First-principles data

According to DFT (PBE), Sn4Ge3C [P-43m] has a ρ_calc of 5.625 g cm⁻³, an average nearest-neighbor distance ⟨dNN⟩ of 2.446 angstrom, an a-axis length of 5.925 angstrom, an average distance from C to its 4 nearest neighbors of 2.319 angstrom and an average distance from Ge to its 4 nearest neighbors of 2.658 angstrom.
According to DFT-LDA, In_Sn (next to 6 Ag and 3 Sc) in SnAgSc [P31m] (1-in-9 replacement) (remark: doubtful: it includes the strain energy of another functional's geometry) has an energy of substitution of 0.19 eV.
According to DFT (PBE), neutral V_Te in Hf₂SSe₂Te [P3m1] (biaxially strained by +1.2% in the (0001) plane (ordered-cell indices), supercell of 24 atoms, chemical potentials of the pure elements) (remark: doubtful: it includes the strain energy of another functional's geometry) has a formation energy of 2.68 eV.
According to r2SCAN+rVV10, alpha-elemental tin [Fd3̄m] (remark: doubtful) has a mean density of states in a window of roughly ±0.2 eV centred on EF of 0.045 states/eV per atom.